First-principles data

Task: estimate the AM05 result for 3R-copper indium oxide (under uniaxial strain of +0.75% in the [11-20] direction).
Answer: calculated bandgap energy 0.39 eV

Task: estimate the r2SCAN result for ordered Ge0.2Si0.8 (#12) (remark: without LO-TO splitting).
Answer: highest-frequency Γ mode without LO–TO splitting 505 cm-1

Q: What does PBEsol give for Sr4PbS5 (I4/m) (remark: doubtful)?
A: The electron effective mass is 0.45 m0.

Task: estimate the PBEsol result for InFe2Ti (#225).
Answer: net magnetic moment μ 0.23 μB per atom

Q: What does r2SCAN give for TaLi2NaO4 (#12) (remark: doubtful: two programs disagree under PBEsol)?
A: The static relative permittivity is 39.2.

Q: What does PBEsol give for Cd3SnSe4 (I-42m) (+2% uniaxial strain along [100], other dimensions held)?
A: The energy relative to the unstrained structure is 2.031 meV/atom and the uniaxial stress (tension positive) is 1.071 GPa.

Task: estimate the LDA result for GaSc2YN4 (#47).
Answer: mean atomic volume 11.3 A^3/atom

Task: estimate the PBEsol result for ordered Hf0.5Zr0.5Mo (#225) (remark: doubtful).
Answer: electron-phonon coupling strength λ 2.228 and electronic mean free path at T = 300 K 1.558 nm